First-principles data

vdW-DF2 gives MeSO3H adsorbed on bare θ-TaN(0001), ending in Ta (coverage 1.12 per nm², reacted: split into CH3 (on Ta), S (on Ta), 2 × O (on Ta) and OH (on Ta), 1 S-C and 3 S-O bonds opened) (remark: the same calculation in r2SCAN+rVV10 missed its lab check; the surface is metastable, as it has a lower form; other products may be lower) an E_ads for reactive adsorption from the gas phase (negative if exothermic) of -14.94 eV.
HSE06 predicts that the hydrogen interstitial (Hᵢ) in zincblende AlAs has a (+1/−1) thermodynamic transition level above the valence band edge of 1.03 eV and a (+1/−1) thermodynamic transition level below the conduction band edge of 1.06 eV.
LAK on r2SCAN geometries predicts that an O atom (bonded to 3 In and 1 Zn; 3.38 Å from the defect) at an O vacancy holding one H (charge +1; as H on metal; the missing O was bonded to 1 In, 1 Ga and 1 Zn; nearest metals Zn at 1.8 Å, Ga at 2.2 Å, In at 2.2 Å, Ga at 3.2 Å and Zn at 3.7 Å) in a-InGaZnO₄ at a low density of 4.75 g/cm³ (remark: such values missed their lab check; a learned potential made the glass) has a C_Q(¹⁷O) of 2.05 MHz.
HSE06 gives Nb on C's site in C in Fd-3m (in its lowest form at each charge) a minimum principal component of the elastic dipole tensor, charge state +1, Fermi level at the valence band maximum (positive for expansion) of 19.1 eV, an intermediate principal value of the elastic dipole tensor (positive = expansive) for charge state +1, Fermi level at the VBM of 53.6 eV and a highest principal component of the elastic dipole tensor, P_max (charge state +1, Fermi level at the valence band maximum, positive for expansion of the host) of 53.6 eV.
r2SCAN-D4//ωB97X-D3(BJ) gives the gas-phase dissociative ionization e⁻ + Htfac → CH3C(O)CHCCF3 + OH⁺ + 2 e⁻ (parent molecule: trifluoroacetylacetone (enol)) a thermochemical threshold at 0 K of 18.03 eV.
PBEsol on r2SCAN+rVV10 geometries predicts that the Y-for-Al and O-for-N co-substitution pair at the (101̄0) 180° domain wall of wurtzite-structure AlN (the zigzag inversion boundary IDB*, charge +1, defect at (0.333, 0.667, 0) and (0.333, 0.667, -0.5) of the non-polar parent's cell, one defect per 93 Å² of wall) (remark: not checked against measurements; uncorrected for its images' field, which can attract the wall) has a defect binding energy at the domain wall, where positive values favor binding of 0.013 eV and an energy difference between the two domains (absolute value) of 0.374 eV.
transition-state theory on PBEsol with r2SCAN+rVV10's prefactor gives a single Cu adatom on 4H-SiC(0001), with one H on each top Si atom (remark: the same calculation in r2SCAN+rVV10 missed its lab check on barriers) a hopping rate per path in the easiest direction at 25 °C of 5.1e+06 s⁻¹, a hopping rate per path in the easiest direction at 100 °C of 6.3e+07 s⁻¹, a hopping rate per path in the easiest direction at 250 °C of 1.1e+09 s⁻¹ and a hopping rate per path in the easiest direction at 400 °C of 5.4e+09 s⁻¹.
rev-vdW-DF2 predicts that solid Zr(C14H20OSi2)Br2 (C14H20OSi2 has SMILES C[Si](C)(O[Si](C)(C)[c-]1cccc1)[c-]1cccc1) (molecular crystal, space group P21/c, 4 formula units per primitive cell) (remark: this method missed its lab check on differences between like compounds; this functional's sublimation energies depend on the pseudopotentials) has a ΔE_sub (static, no vibrations) of 142.8 kJ mol⁻¹, a heat of sublimation at 298 K (approximated as static energy − 2RT) of 137.8 kJ mol⁻¹, an energy required to separate the crystal into isolated molecules frozen at their crystal geometry of 146.9 kJ mol⁻¹ and a ΔE_intra (crystal conformation → relaxed gas-phase conformation) of -4.1 kJ mol⁻¹.
PBEsol on r2SCAN+rVV10 geometries gives a free-standing (111) film of 3 cation layers cut from cubic (Fm-3m) HfO2 (bare, held to its symmetry) (remark: not checked against measurements; keeps its phase only while its symmetry is held) an E_surf (mean of both faces) of 1.1 J m⁻², a relative energy ΔE referenced to monoclinic P21/c bulk of 683.8 meV per cation and a magnitude of the vacuum potential step across the slab of 0.00 eV.
transition-state theory on ωB97M-V with Lindemann falloff gives the gas-phase reaction CH2ICHO → CH2CO + HI (remark: this method missed its lab check on main-group rates; spin-contaminated) a log10 k(T, p) in s⁻¹ for T = 300 °C, p = 100 Pa, bath gas N₂ of -6.8.
r2SCAN predicts that the Shockley partial with its Burgers vector at 90° to the dislocation line in InAs in F4̄3m, no. 216 (Burgers vector 1/6⟨112⟩, line along ⟨110⟩, glide plane (111), core structure: glide set, with the double-period reconstruction, dipole array with cores 21 Å apart) (remark: not checked against measurements) has a prelogarithmic energy factor of 0.126 eV/Å and an average excess volume per unit length of the As-core and In-core dislocations of 0.2 Å³/Å.
HSE06 predicts that the magnesium interstitial (Mgᵢ) in wurtzite AlN in P6₃mc, no. 186 (remark: this charge state isn't settled) has a shortest Mg–N bond length, q = +2 of 2.01 angstrom and a shortest Mg–N bond length, q = 0 of 2.00 angstrom.
r2SCAN+rVV10 gives the reaction Mo(PhEt)2 → C16H19Mo* + H* (by C-H scission; Mo(PhEt)2 = bis(ethylbenzene)molybdenum) at a full inhibitor layer of pyridine (bound by pyridine → C5H4N* + ½ H2; 4.7 per nm²), less one molecule per cell, on pristine W(110) (1.48 nm² cell) (remark: a spectator ligand has slipped on or left its metal; other bonds change too; the inhibitors move aside, over an unknown barrier) a C–H distance between the reacting atoms in the transition state of 1.53 angstrom, a H–W distance between the reacting atoms in the transition state of 1.81 angstrom and a C–W distance between the reacting atoms in the transition state of 2.36 angstrom.
r2SCAN ΔSCF on r2SCAN+rVV10 geometries predicts that a surface Ru atom (bonded to 6 Al and 4 Ru, and to S of the adsorbate; 0.1 Å above the adsorbate-free surface's top heavy atom; one of 2 alike) beside intact adsorbed MeSH on bare RuAl (110) substrate (coverage 1.00 per nm²) (remark: its lab check passed, but had no case like this; its calibration, in a metal, may not carry over; at best metastable, as a reacted form is lower) has a Ru 3d5/2 BE (vs. EF, one-point calibration to experiment) of 278.89 eV.
r2SCAN+rVV10 gives polar orthorhombic (Pca21) Hf0.5Zr0.5O2 with Gd on 3.12% of the cation sites, Sc on 3.12% of the cation sites and compensating vacancies on 1.56% of the O sites (stress-free, one quasi-random Hf15Zr15GdScO63 cell) a Bader charge of Gd (average) of 2.18 e, a Bader charge of Hf (average) of 2.73 e, a Bader charge of Zr (average) of 2.69 e, a Bader charge of Sc (average) of 2.14 e and a Bader charge of O (average) of -1.36 e.
ωB97M-V/C-PCM//B3LYP-D4 gives the transformation of Si(OH)₃(OIn(OH)₂(H₂O)) into Si(OH)₄ and InF(OH)₂(H₂O) by reaction with HF under aqueous conditions (undissociated molecules at 1 mol/L in pure water, no explicit solvent) (remark: checked against only a few measurements) a reaction free energy at 25 °C of -22.4 kJ mol⁻¹.
PBEsol on r2SCAN geometries gives interstitial W in amorphous Ru₈₀P₂₀ (relaxed from the largest voids, mean over sites) (remark: not checked against measurements; a learned potential made the glass; some hops don't start from their lowest state) a solution energy at the transition state of the lowest-barrier hop (bulk W reference) of 2.02 eV.
r2SCAN+rVV10 predicts that a free-standing Hf₀.₅Zr₀.₅O₂ slab (parent phase: antipolar orthorhombic Pbca, orientation: (211), cation layers: 5) (indexed on a 10.0 × 5.2 × 5.1 Å cell, Hf and Zr in alternate planes, bare) (remark: not checked against measurements) has an average bond length of 2-fold coordinated O at the surface with the higher vacuum level of 1.99 angstrom, an average Bader charge of O bonded to 2 cations at the surface with the higher vacuum level of -1.25 e, an average bond length of 3-fold coordinated O at the surface with the higher vacuum level of 2.16 angstrom, an average Bader charge of O bonded to 3 cations at the surface with the higher vacuum level of -1.34 e, an average bond length of 4-fold coordinated O at the surface with the higher vacuum level of 2.18 angstrom and an average Bader charge of O bonded to 4 cations at the surface with the higher vacuum level of -1.34 e.
r2SCAN+rVV10 gives the etch step HCl(g) → Cl (on 1 Ga) + H (on 1 F) (HCl splitting its H-Cl bond, starting over Ga and O) on fluorinated β-Ga2O3(010), with 2.9 terminal F and 8.7 bridging F per nm² (1.37 nm² cell) (remark: the surface is metastable, as it has a lower form) an E_HOMO (slab, before reaction, vs. vacuum) of -8.95 eV and a lowest unoccupied level of the slab relative to the vacuum level before reaction of -5.68 eV.
r2SCAN predicts that an O atom (bonded to 1 In and 3 Zn; 3.09 Å from the defect) at interstitial H (charge +1; as a hydroxyl; nearest metals Ga at 2.3 Å, Zn at 2.4 Å, Ga at 2.7 Å, Zn at 2.9 Å and Ga at 3.6 Å) in amorphous In-Ga-Zn oxide (In:Ga:Zn = 1:1:2) (remark: not checked against measurements; a learned potential made the glass; without the cell's charged background, about 0.2 eV higher per unit of positive charge; with the core hole its sign may differ) has an initial-state ΔBE(O 1s) vs. the O mean in the defect-free film of 0.00 eV and a defect-induced initial-state shift in the O 1s binding energy of the same atom of -0.35 eV.
r2SCAN+rVV10 gives a Si atom (bonded to 3 H and Si, and to N of the surface) of intact adsorbed Si2H6 on bare TiN (100) substrate (coverage 0.86 per nm²) a shortest Si-H bond distance of 1.53 angstrom, a length of the longest silicon–hydrogen bond of 1.67 angstrom, an interatomic distance between bonded Si atoms of 2.34 angstrom, a bond length between adsorbate Si and surface N of 1.75 angstrom and a vertical position with respect to the top non-H surface atom prior to adsorption of 1.8 angstrom.
rev-vdW-DF2 gives Co2P in Pnma (remark: a lower electronic state may exist) an energy of a P6̄2m polymorph relative to this structure of 0.024 eV atom⁻¹.
r2SCAN+rVV10 predicts that Mg single atom + V_Se(top) in free-standing GaSe monolayer (where it lands from below) (remark: this method missed its lab check) has a h above the central plane of the sheet of -3.56 angstrom.
r2SCAN on HSE06 geometries gives gallium substituting for titanium (GaTi) in rutile TiO₂ (charge +1, spin 1, about Cs symmetry, nucleus: O with 3 Ti at 1.92 to 2.02 Å, 2.75 Å from the atom with the most spin, mean of 4 alike) (remark: in a test radical the isotropic part was over 25% off the all-electron value) a ¹⁷O isotropic hyperfine coupling constant of -2.38 MHz and a uniaxial hyperfine constant b of the oxygen-17 nucleus (A∥ = a + 2b) of -2.51 MHz.
r2SCAN gives a Ga atom (neighbours O at 1.88, 1.88, 1.92, 2.07 and 2.21 Å; nearest metal In at 3.17 Å; 2.52 Å from the defect) at interstitial H (charge 0; as H on metal; nearest metals Zn at 1.7 Å, Ga at 2.5 Å, Ga at 2.8 Å, Ga at 2.9 Å and In at 2.9 Å) in non-crystalline In–Ga–Zn oxide with [In]:[Ga]:[Zn] = 1:2:1 (remark: a learned potential made the glass; this form is never the stable one in HSE06) a s-orbital spin population in the atom's PAW sphere of -0.002 electrons, a p contribution to the atom's net spin in its projector augmented-wave (PAW) sphere of -0.002 electrons and a d-projected spin population within the atomic PAW sphere of 0.000 electrons.
transition-state theory on r2SCAN+rVV10 with PBEsol's prefactor gives a single Cu adatom at a close-packed step on Cu(100) with 50% Ru in the edge row, at every other site (remark: this method missed its lab check on barriers; the added element's arrangement is assumed) a rate constant k(25 °C) per path for terrace hops of 140 s⁻¹, a rate constant k(100 °C) per path for terrace hops of 17000 s⁻¹, a rate constant k(250 °C) per path for terrace hops of 4.2e+06 s⁻¹ and a rate constant k(400 °C) per path for terrace hops of 9e+07 s⁻¹.
r2SCAN+rVV10 predicts that the etch step (*Ge)(*Si)SiCl2 + HCl(g) → (*Si)SiCl3 + *GeH (HCl breaking the Si-Ge back bond; once the site has reacted with 1 Cl2; Ge in place of one of the site's Si neighbours) on Si(100)-(2×1), with one Cl on each dimer atom (1.18 nm² cell) (remark: includes the strain of a crowded layer) has a ZPVE correction to the activation barrier from the adsorbed state of -0.05 eV, a ΔZPE‡ (separated reactants → TS) of -0.01 eV, a ZPE correction to E_ads before reaction of 0.03 eV and a ΔE_ZPE for the reaction, from isolated reactants to product of 0.08 eV.
transition-state theory with Eckart tunneling on r2SCAN-D4//ωB97X-D3(BJ) gives the gas-phase reaction Si(OCH3)3(CH2CH2CH3) + HOSiH2OSiH2OH → Si(OCH3)2(CH2CH2CH3)(OSiH2OSiH2OH) + CH3OH (second reactant: a molecular model of a pair of neighbouring silanols; surface modeled: silica) (remark: not checked against measurements; a proton relay through the neighboring OH wasn't searched, and can be far lower) a log10 of the high-pressure-limit rate constant (cm³ molecule⁻¹ s⁻¹) at 100 °C of -24.2, a log10 of the high-pressure-limit rate constant (cm³ molecule⁻¹ s⁻¹) at 200 °C of -22.8, a log10 of the high-pressure-limit rate constant (cm³ molecule⁻¹ s⁻¹) at 300 °C of -21.8 and a log10 of the high-pressure-limit rate constant (cm³ molecule⁻¹ s⁻¹) at 400 °C of -21.1.
transition-state theory on optB88-vdW//r2SCAN+rVV10 (no better than guessing on published processes) gives the initial uptake of MoCl5 after the inhibitor benzaldehyde (100 Pa; a full layer wherever it stays) on bare Mo(110) versus amorphous Si₃N₄ with 4.3 NH₂ and 4.3 NH per nm² (precursor at 10 Pa) (remark: r2SCAN+rVV10 missed its lab check on sticking probabilities; first steps on ideal surfaces, not a film's selectivity; one patch of a glass that a learned potential made; the slab has a lower form; this approach missed its lab check on selectivity; uptake on Mo(110) may be too high; uptake on Si3N4 may be too high) a log10 of the relative uptake rate on Mo(110) versus Si₃N₄ at 250 °C of 0.0, a log10 of the relative uptake rate on Mo(110) versus Si₃N₄ at 400 °C of 0.0 and a log10 of the relative uptake rate on Mo(110) versus Si₃N₄ at 550 °C of 0.4.
r2SCAN+rVV10//rev-vdW-DF2 gives Ru(PhEt)(chd) adsorbed on Ru(0001) precovered with 7.5 O per nm² (1.59 nm² cell, PhEt: ethylbenzene, chd: 1,3-cyclohexadiene) (remark: the same calculation in rev-vdW-DF2 missed its lab check on clean surfaces) a chemisorption or physisorption energy (negative if bound) of -1.93 eV and a ΔE_ads relative to the clean surface (positive = weaker adsorption) of 0.46 eV.
r2SCAN with semicore states predicts that an O atom (bonded to 3 In at 2.04 to 2.11 Å) in a-In-Ga-O (cation ratio In:Ga = 3:1) (defect-free, quenched sample 3) (remark: such values missed their lab check; a learned potential made the glass) has a C_Q(¹⁷O) of 5.74 MHz.
HSE06 on r2SCAN+rVV10 geometries gives wz-Zn₀.₆₇Mg₀.₃₃O with Y and compensating vacancies on 8.33% and 4.17% of the cation lattice sites, respectively (stress-free, one quasi-random Zn26Mg16Y4O48 cell) (remark: this method missed its lab check) a calculated band-gap energy (counting any defect levels) of 3.2 eV.